compound  space group  case  method  result
AlIn2P2As  P3m1  biaxial ε_∥ = +1.6%, (0001) plane  DFT-r2SCAN  computed band-gap energy 1.01 eV
CrNaRb2I6  P-3m1  -  DFT-r2SCAN  formation energy from the elements -1.37 eV/atom